First-principles data

compound	symmetry	case	functional	remark	result
monoclinic CuRbO₂(100)	C2/c, no. 15	6.4 Å thin film	r²SCAN	-	mean NN distance 2.075 Å; film thickness t from the outermost nuclear positions 4.484 Å; shortest interatomic distance d_min 1.818 Å
Cr3Si	Pm-3n	Sn substituting for Cr, 1 in 24	r²SCAN	-	lattice parameter along the a axis 4.524 Å; mean dopant-site bond length (CN = 14) 2.695 Å; relative change in volume per atom 2.990 %
monoclinic Zn₅Pt₆Zr	C2/m, no. 12	-	r²SCAN	-	lattice parameter along the a axis 4.076 Å; unit cell dimension b 12.12 Å; unit cell dimension c 7.226 Å
tetragonal Cu₄HfSc₅	P4/mmm, no. 123	zirconium-on-hafnium substitution (Zr(Hf)), 1/4 substitution	GGA-PBEsol	-	electronic density of states near the Fermi level (within about 0.4 eV) 0.933 states/eV per atom
hexagonal PbHgSr	P6₃mc, no. 186	-	PET-OMat-S (machine-learned potential)	-	formation energy from the elements -0.47 eV per atom
trigonal ZnTi₆As₂	P31m, no. 157	neutral titanium-on-zinc antisite (Ti(Zn)), 54-atom host supercell, chemical potentials taken from the elemental phases	HSE	doubtful: it includes the strain energy of another functional's geometry	formation energy 1.03 eV
tetragonal Al₅Ni₂Co₂Ru(110)	P4mm, no. 99	8.2 Å thin film	HSE	doubtful	work function Φ 4.87 eV
orthorhombic LiRb₂AsO₄	Cmc2₁, no. 36	fluorine-on-oxygen substitution (F(O)) (site 3 of 3), 1/24 substitution	DSH	-	calculated maximum gap around the Fermi energy 4.961 eV; calculated HOMO-LUMO gap 4.961 eV; net μ_spin per cell 1 μ_B; maximum spin magnetic moment on a single atom 0.255 μ_B
tetragonal HgCd₂MgTe₄	I-42m, no. 121	-	HSE	-	lattice parameter along the a axis 6.534 Å; unit cell dimension c 13.10 Å
Ag2GaS3	Cc	(010) surface, 17.9 Å film	r2SCAN+D4	-	electronic density of states near the Fermi level (within about 0.2 eV) 0.630 states/eV per atom
double perovskite CoCa₂TeO₆(010)	-	11.2 Å thin film	GGA-PBEsol	-	EA 4.97 eV
Sc2PAs	R-3m	(11-20) surface, 9.4 Å film	HSE	-	work function Φ 4.33 eV
tetragonal SnCdNaKS₄(100)	I-4, no. 82	17.4 Å thin film	HSE	-	ionization potential (IP) 6.68 eV
Pt7Sn3	C2/m	-	HISS	-	calculated band-gap energy 0.00 eV
rhombohedral barium orthovanadate (Ba₃V₂O₈)	R-3m, no. 166	rhodium-on-vanadium substitution (Rh(V)), 1/4 substitution	vdW-DF	doubtful: it includes the strain energy of another functional's geometry	substitution energy 8.79 eV
monoclinic Ga₃Cu₃Se₂Te₄	Cc, no. 9	neutral missing tellurium atom (v(Te)) (site 4 of 4), 24-atom host supercell, chemical potentials taken from the elemental phases	SevenNet-l3i5 (machine-learned potential)	-	formation energy 1.96 eV
Mg2LaZn2Sn2	R-3m	(11-20) surface, 7.0 Å film	HSE	-	calculated band-gap energy 0.00 eV
CaAgCu4	I-4m2	-	r²SCAN	-	lattice parameter along the a axis 5.018 Å; unit cell dimension c 7.134 Å; crystal density 7.435 g/cm3; mean NN distance 2.639 Å; average distance from Cu to its 6 nearest neighbors 2.513 Å
tetragonal UGeO₄(001)	I4₁/a, no. 88	8.2 Å thin film	GGA-PBEsol	-	surface energy per unit area 1.00 J/m²
GaAl4As2Sb3	Cm	-	M05-2X	-	strong optical absorption onset E_onset at 10 μm⁻¹ 4.342 eV; optical reflectivity at a wavelength of 589 nm 22.25 %; RI at 589 nm 2.786; optical extinction coefficient at a wavelength of 589 nm 0.000; RI at 193 nm 3.902; optical extinction coefficient at a wavelength of 193 nm 3.160
tetragonal Ga₂RhSc₃	P4/mmm, no. 123	-	r²SCAN	-	mean atomic volume 18.0 Å3/atom
tetragonal Sc₂O(101)	I4₁/amd, no. 141	11.9 Å thin film	SCAN+rVV10	doubtful: it includes the strain energy of another functional's geometry	surface energy per unit area 1.83 J/m²
tetragonal In₂Ca₄O(110)	I4₁/amd, no. 141	8.6 Å thin film	HSE	doubtful: it includes the strain energy of another functional's geometry	surface energy per unit area 0.80 J/m²
orthorhombic NiPdCo₄(110)	Amm2, no. 38	5.4 Å thin film	HSE	doubtful: it includes the strain energy of another functional's geometry	surface energy per unit area 1.36 J/m²